Crystal, Space group, Theory, Energy of formation [eV per atom]
orthorhombic FeCoP, #62, r²SCAN, -0.43